With r2SCAN, we obtain for ordered Hg$_{0.5}$Zn$_{0.5}$S (#26) a square root of the a-axis mean-square displacement of S at 298 K of 0.113 Å, a square root of the b-axis mean-square displacement of S at 298 K of 0.121 Å and a root-mean-square displacement of sulfur along the c axis at 298 K of 0.117 Å.
Calculations on Zr$_{4}$SiN$_{2}$ (#63) with r2SCAN yield a square root of the a-axis mean-square displacement of Zr at 298 K of 0.059 Å, a square root of the b-axis mean-square displacement of Zr at 298 K of 0.060 Å, a root-mean-square displacement of zirconium along the c axis at 298 K of 0.061 Å, a square root of the a-axis mean-square displacement of Si at 298 K of 0.061 Å, a square root of the b-axis mean-square displacement of Si at 298 K of 0.071 Å and a root-mean-square displacement of silicon along the c axis at 298 K of 0.077 Å.
Calculations on ordered Cd$_{0.5}$Zn$_{0.5}$S (#122) with r2SCAN yield a root-mean-square displacement of cadmium along the c axis at 298 K of 0.123 Å, an rms thermal displacement of Cd atoms normal to the c axis at 298 K of 0.118 Å, a root-mean-square displacement of zinc along the c axis at 298 K of 0.108 Å, an rms thermal displacement of Zn atoms normal to the c axis at 298 K of 0.111 Å, a root-mean-square displacement of sulfur along the c axis at 298 K of 0.101 Å and an rms thermal displacement of S atoms normal to the c axis at 298 K of 0.100 Å.
With r2SCAN+U, we obtain for Mg$_{4}$VO$_{5}$ (#87) a root-mean-square displacement of magnesium along the c axis at 298 K of 0.064 Å, an rms thermal displacement of Mg atoms normal to the c axis at 298 K of 0.063 Å, a root-mean-square displacement of vanadium along the c axis at 298 K of 0.052 Å, an rms thermal displacement of V atoms normal to the c axis at 298 K of 0.054 Å, a root-mean-square displacement of oxygen along the c axis at 298 K of 0.064 Å and an rms thermal displacement of O atoms normal to the c axis at 298 K of 0.063 Å.
With r2SCAN, we obtain for Er$_{2}$O$_{2}$(CN$_{2}$) (#164) a root-mean-square displacement of nitrogen along the c axis at 298 K of 0.073 Å and an rms thermal displacement of N atoms normal to the c axis at 298 K of 0.107 Å.
Calculations on NbNiSi (#62) with r2SCAN yield a square root of the a-axis mean-square displacement of Nb at 298 K of 0.055 Å, a square root of the b-axis mean-square displacement of Nb at 298 K of 0.060 Å, a root-mean-square displacement of niobium along the c axis at 298 K of 0.057 Å, a square root of the a-axis mean-square displacement of Ni at 298 K of 0.071 Å, a square root of the b-axis mean-square displacement of Ni at 298 K of 0.067 Å and a root-mean-square displacement of nickel along the c axis at 298 K of 0.064 Å.
Calculations on CuMnO$_{2}$ (#12) with r2SCAN+U yield a square root of the a-axis mean-square displacement of Cu at 298 K of 0.142 Å, a square root of the b-axis mean-square displacement of Cu at 298 K of 0.117 Å, a root-mean-square displacement of copper along the c axis at 298 K of 0.072 Å, a square root of the a-axis mean-square displacement of Mn at 298 K of 0.077 Å, a square root of the b-axis mean-square displacement of Mn at 298 K of 0.062 Å and a root-mean-square displacement of manganese along the c axis at 298 K of 0.072 Å.
Calculations on Sc$_{2}$GeBr$_{2}$ (#166) with r2SCAN+rVV10 yield a root-mean-square displacement of scandium along the c axis at 298 K of 0.093 Å, an rms thermal displacement of Sc atoms normal to the c axis at 298 K of 0.085 Å, a root-mean-square displacement of germanium along the c axis at 298 K of 0.085 Å, an rms thermal displacement of Ge atoms normal to the c axis at 298 K of 0.079 Å, a root-mean-square displacement of bromine along the c axis at 298 K of 0.097 Å and an rms thermal displacement of Br atoms normal to the c axis at 298 K of 0.103 Å.
Calculations on CsCuS$_{4}$ (#19) with r2SCAN+rVV10 yield a square root of the a-axis mean-square displacement of S at 298 K of 0.112 Å, a square root of the b-axis mean-square displacement of S at 298 K of 0.134 Å and a root-mean-square displacement of sulfur along the c axis at 298 K of 0.149 Å.
Calculations on ordered Zr$_{0.5}$Ti$_{0.5}$O$_{2}$ (#13) with r2SCAN yield a square root of the a-axis mean-square displacement of O at 298 K of 0.071 Å, a square root of the b-axis mean-square displacement of O at 298 K of 0.072 Å and a root-mean-square displacement of oxygen along the c axis at 298 K of 0.072 Å.
Calculations on SrAl4O7 (Pmn21) with r2SCAN yield a square root of the a-axis mean-square displacement of Sr at 298 K of 0.124 Å, a square root of the b-axis mean-square displacement of Sr at 298 K of 0.143 Å, a root-mean-square displacement of strontium along the c axis at 298 K of 0.123 Å, a square root of the a-axis mean-square displacement of Al at 298 K of 0.075 Å, a square root of the b-axis mean-square displacement of Al at 298 K of 0.082 Å and a root-mean-square displacement of aluminum along the c axis at 298 K of 0.076 Å.
Calculations on NiPt$_{2}$Se$_{6}$ (#12) with r2SCAN+rVV10 yield a square root of the a-axis mean-square displacement of Ni at 298 K of 0.102 Å, a square root of the b-axis mean-square displacement of Ni at 298 K of 0.078 Å, a root-mean-square displacement of nickel along the c axis at 298 K of 0.086 Å, a square root of the a-axis mean-square displacement of Pt at 298 K of 0.097 Å, a square root of the b-axis mean-square displacement of Pt at 298 K of 0.068 Å and a root-mean-square displacement of platinum along the c axis at 298 K of 0.084 Å.
With r2SCAN+rVV10, we obtain for BiSe$_{2}$ (bismuth diselenide) (#12) a square root of the a-axis mean-square displacement of Bi at 298 K of 0.134 Å, a square root of the b-axis mean-square displacement of Bi at 298 K of 0.127 Å, a root-mean-square displacement of bismuth along the c axis at 298 K of 0.135 Å, a square root of the a-axis mean-square displacement of Se at 298 K of 0.137 Å, a square root of the b-axis mean-square displacement of Se at 298 K of 0.125 Å and a root-mean-square displacement of selenium along the c axis at 298 K of 0.116 Å.
With r2SCAN+rVV10, we obtain for RbMnSb (#129) a root-mean-square displacement of rubidium along the c axis at 298 K of 0.141 Å, an rms thermal displacement of Rb atoms normal to the c axis at 298 K of 0.135 Å, a root-mean-square displacement of manganese along the c axis at 298 K of 0.117 Å, an rms thermal displacement of Mn atoms normal to the c axis at 298 K of 0.115 Å, a root-mean-square displacement of antimony along the c axis at 298 K of 0.118 Å and an rms thermal displacement of Sb atoms normal to the c axis at 298 K of 0.105 Å.
With r2SCAN, we obtain for Y$_{3}$Zn$_{11}$ (#71) a square root of the a-axis mean-square displacement of Y at 298 K of 0.087 Å, a square root of the b-axis mean-square displacement of Y at 298 K of 0.095 Å, a root-mean-square displacement of yttrium along the c axis at 298 K of 0.081 Å, a square root of the a-axis mean-square displacement of Zn at 298 K of 0.095 Å, a square root of the b-axis mean-square displacement of Zn at 298 K of 0.100 Å and a root-mean-square displacement of zinc along the c axis at 298 K of 0.107 Å.
With r2SCAN, we obtain for MnPd$_{4}$ (#87) a root-mean-square displacement of manganese along the c axis at 298 K of 0.084 Å, an rms thermal displacement of Mn atoms normal to the c axis at 298 K of 0.083 Å, a root-mean-square displacement of palladium along the c axis at 298 K of 0.076 Å and an rms thermal displacement of Pd atoms normal to the c axis at 298 K of 0.076 Å.
With r2SCAN+U, we obtain for BaFe$_{2}$(PO$_{4}$)$_{2}$ (#1) a square root of the a-axis mean-square displacement of Ba at 298 K of 0.095 Å, a square root of the b-axis mean-square displacement of Ba at 298 K of 0.096 Å, a root-mean-square displacement of barium along the c axis at 298 K of 0.105 Å, a square root of the a-axis mean-square displacement of Fe at 298 K of 0.080 Å, a square root of the b-axis mean-square displacement of Fe at 298 K of 0.075 Å and a root-mean-square displacement of iron along the c axis at 298 K of 0.090 Å.
With r2SCAN, we obtain for hexagonal LiZnSb (P63mc) a root-mean-square displacement of lithium along the c axis at 298 K of 0.222 Å, an rms thermal displacement of Li atoms normal to the c axis at 298 K of 0.178 Å, a root-mean-square displacement of zinc along the c axis at 298 K of 0.117 Å, an rms thermal displacement of Zn atoms normal to the c axis at 298 K of 0.114 Å, a root-mean-square displacement of antimony along the c axis at 298 K of 0.094 Å and an rms thermal displacement of Sb atoms normal to the c axis at 298 K of 0.097 Å.
With r2SCAN, we obtain for Bi2(SO4)(TeO3)2 (C2/c) a square root of the a-axis mean-square displacement of Bi at 298 K of 0.129 Å, a square root of the b-axis mean-square displacement of Bi at 298 K of 0.106 Å, a root-mean-square displacement of bismuth along the c axis at 298 K of 0.098 Å, a square root of the a-axis mean-square displacement of Te at 298 K of 0.105 Å, a square root of the b-axis mean-square displacement of Te at 298 K of 0.113 Å and a root-mean-square displacement of tellurium along the c axis at 298 K of 0.093 Å.
With r2SCAN, we obtain for CaAg$_{2}$MgF$_{6}$ (#14) a square root of the a-axis mean-square displacement of Ag at 298 K of 0.126 Å, a square root of the b-axis mean-square displacement of Ag at 298 K of 0.130 Å, a root-mean-square displacement of silver along the c axis at 298 K of 0.134 Å, a square root of the a-axis mean-square displacement of Ca at 298 K of 0.097 Å, a square root of the b-axis mean-square displacement of Ca at 298 K of 0.094 Å and a root-mean-square displacement of calcium along the c axis at 298 K of 0.099 Å.
With r2SCAN+rVV10, we obtain for Ba$_{3}$TiS$_{5}$ (#140) a root-mean-square displacement of barium along the c axis at 298 K of 0.117 Å, an rms thermal displacement of Ba atoms normal to the c axis at 298 K of 0.105 Å, a root-mean-square displacement of titanium along the c axis at 298 K of 0.077 Å, an rms thermal displacement of Ti atoms normal to the c axis at 298 K of 0.092 Å, a root-mean-square displacement of sulfur along the c axis at 298 K of 0.123 Å and an rms thermal displacement of S atoms normal to the c axis at 298 K of 0.121 Å.
Calculations on LiSi$_{2}$N$_{3}$ (#36) with r2SCAN yield a square root of the a-axis mean-square displacement of Li at 298 K of 0.099 Å, a square root of the b-axis mean-square displacement of Li at 298 K of 0.094 Å, a root-mean-square displacement of lithium along the c axis at 298 K of 0.111 Å, a square root of the a-axis mean-square displacement of Si at 298 K of 0.052 Å, a square root of the b-axis mean-square displacement of Si at 298 K of 0.051 Å and a root-mean-square displacement of silicon along the c axis at 298 K of 0.050 Å.
With r2SCAN, we obtain for Sr$_{2}$CrN$_{3}$ (#2) a square root of the a-axis mean-square displacement of Sr at 298 K of 0.096 Å, a square root of the b-axis mean-square displacement of Sr at 298 K of 0.080 Å, a root-mean-square displacement of strontium along the c axis at 298 K of 0.081 Å, a square root of the a-axis mean-square displacement of Cr at 298 K of 0.068 Å, a square root of the b-axis mean-square displacement of Cr at 298 K of 0.064 Å and a root-mean-square displacement of chromium along the c axis at 298 K of 0.063 Å.
Calculations on La3FeO6 (Cmc21) with r2SCAN+U yield a square root of the a-axis mean-square displacement of O at 298 K of 0.094 Å, a square root of the b-axis mean-square displacement of O at 298 K of 0.089 Å and a root-mean-square displacement of oxygen along the c axis at 298 K of 0.086 Å.